## gaseous YH(NMe2)2, name: bis(dimethylamido)hydridoyttrium
ωB97M-V//ωB97X-D3(BJ) results
Y 5s weight in the excess-electron MO of the relaxed anion: 36 %
Y 4d weight in the excess-electron MO of the relaxed anion: 22 %
contribution from outside the free atoms' occupied shells to the extra electron's orbital in the optimised anion: 35 %
rms radius of the anion orbital holding the extra electron after geometry relaxation: 2.7 Å